r2SCAN gives Ti2TaW2N5 in P3m1 a lattice constant a of 2.893 Å and a lattice parameter c of 13.97 Å.
r2SCAN gives RaSrS2 in R-3m a lattice constant a of 4.465 Å and a lattice parameter c of 22.06 Å.
HSE06 predicts that Cd2SeTe in P3m1 has a lattice constant a of 8.990 Å and a lattice parameter c of 14.68 Å.
r2SCAN gives Lu substituting for Ba (site 1 of 2) in 4H-BaCrO3 in P63/mmc (1 in 8) (remark: not the ground state) a lattice constant a of 5.602 Å, a lattice parameter c of 9.288 Å and a relative change in volume per atom of -1.306 %.